| Formula | Symmetry | Theory | Elastic stiffness constant C33 [GPa] | Elastic stiffness constant C44 [GPa] | Elastic stiffness constant C66 [GPa] | measured |
|---|---|---|---|---|---|---|
| GdVO4 | I41/amd | HSE06+D3 | 329 | 47.6 | 13.6 | - |
| cubic perovskite KMnF3 | Pm-3m | r²SCAN+rVV10 | 133 | 25.1 | 25.1 | C44 25.6 GPa (perovskite, single crystal, 298 K, Brillouin light scattering) |